First-principles data

Calculations on tetragonal LaYAgZn (P4mm) with DFT (PBEsol) yield a lowest optical-branch frequency at the BZ center (negative for an imaginary mode) of 76.29 1/cm.
With DFT (PBEsol), we obtain for tetragonal La<sub>3</sub>Hg<sub>2</sub> (I4/mmm) a lowest optical-branch frequency at the BZ center (negative for an imaginary mode) of 34.42 1/cm.
Calculations on alpha-BaHfP<sub>2</sub>O<sub>8</sub> (-1.5% axial strain in the [001] direction) with r2SCAN meta-GGA yield a lowest optical-branch frequency at the BZ center (negative for an imaginary mode) of 48.37 1/cm, a ⟨ε<sub>∞</sub>⟩ of 2.841 and a polarization-averaged long-wavelength refractive index of 1.685.
Calculations on orthorhombic perovskite YInO<sub>3</sub> (P = 4.5 GPa) with r2SCAN meta-GGA yield a lowest optical-branch frequency at the BZ center (negative for an imaginary mode) of 32.37 1/cm, a ⟨ε<sub>∞</sub>⟩ of 4.200 and a polarization-averaged long-wavelength refractive index of 2.049.
Calculations on trigonal RbCsPtF<sub>6</sub> (P312) with DFT (PBEsol) yield a lowest optical-branch frequency at the BZ center (negative for an imaginary mode) of -41.83 1/cm, a ⟨ε<sub>∞</sub>⟩ of 2.131, a polarization-averaged long-wavelength refractive index of 1.460 and a Δn (n<sub>e</sub> − n<sub>o</sub>) of -0.055.
With DFT (PBEsol), we obtain for orthorhombic NbVMo<sub>4</sub> (Cmmm) a lowest optical-branch frequency at the BZ center (negative for an imaginary mode) of 187.0 1/cm, an e-ph coupling constant of 0.280 and an electronic MFP λ<sub>e</sub> (T = 300 K) of 15.58 nm.
Calculations on hexagonal BCl<sub>3</sub> (P6<sub>3</sub>/m) (P = 4 GPa) with PET-OMat-S+D3(BJ) (machine-learned potential) yield a lowest optical-branch frequency at the BZ center (negative for an imaginary mode) of 62.28 1/cm.
Calculations on cubic Ru<sub>2</sub>AlSi (Fm-3m) with SevenNet-l3i5 (machine-learned potential) yield a lowest optical-branch frequency at the BZ center (negative for an imaginary mode) of 189.4 1/cm.
With HSE06 hybrid DFT, we obtain for ScZrN (P-6m2) (-1.5% biaxial strain in the (11-20) plane) a lowest optical-branch frequency at the BZ center (negative for an imaginary mode) of 52.90 1/cm.
With DFT (PBEsol), we obtain for rhombohedral LaGaF<sub>6</sub> (R-3) (same cell size and shape as LaRhF<sub>6</sub>) a lowest optical-branch frequency at the BZ center (negative for an imaginary mode) of 64.13 1/cm, a ⟨ε<sub>∞</sub>⟩ of 2.165, a polarization-averaged long-wavelength refractive index of 1.472 and a Δn (n<sub>e</sub> − n<sub>o</sub>) of 0.014.
Calculations on monoclinic Y<sub>6</sub>C<sub>3</sub>Se<sub>2</sub>S (C2/m) ((001) in-plane biaxial strain of +0.5%) with PET-MAD-S 1.6 (machine-learned potential) yield a lowest optical-branch frequency at the BZ center (negative for an imaginary mode) of 121.4 1/cm.
Calculations on tetragonal BaCo<sub>2</sub>Sn<sub>2</sub> (I4/mmm) with r2SCAN meta-GGA yield a lowest optical-branch frequency at the BZ center (negative for an imaginary mode) of 77.31 1/cm.